First-principles data

[GGA-PBEsol] cubic NbZn3 [Pm-3m], using the VZn3 cell parameters: bulk modulus = 208 GPa